ωB97M-V/SMD//B3LYP-D4 gives the second intermediate in the aqueous oxidation of the Ge-Ge bond of GeH(GeH3)(OH)-GeH3 (a cluster model of germanium) by H2O2 with HCl (3 further explicit waters, etchant at 1 mol/L, its parts already together, multistep oxidation; at this point: adduct) a Ge-Ge WBO (bond to leaving group) of 0.96, a partial charge on the central Ge from IAO population analysis of 0.51 e and an IAO-derived partial atomic charge on the Ge being displaced of 0.29 e.
ωB97M-V/SMD//B3LYP-D4 gives the first intermediate in the aqueous cleavage of the Ge-Ge bond of Ge(OH)2F-GeH3 (a cluster model of germanium) by F⁻ (3 further explicit waters, etchant at 1 mol/L, associative path; at this point: adduct) a Ge-Ge WBO (bond to leaving group) of 0.90, a partial charge on the central Ge from IAO population analysis of 1.37 e and an IAO-derived partial atomic charge on the Ge being displaced of 0.27 e.
ωB97M-V/SMD//B3LYP-D4 gives the first intermediate in the aqueous cleavage of the Ge-Ge bond of Ge(GeH3)(OH)2-GeH3 (a cluster model of germanium) by OH⁻ (6 further explicit waters, etchant at 1 mol/L, associative path; at this point: adduct) a Ge-Ge WBO (bond to leaving group) of 0.92, a partial charge on the central Ge from IAO population analysis of 0.92 e and an IAO-derived partial atomic charge on the Ge being displaced of 0.22 e.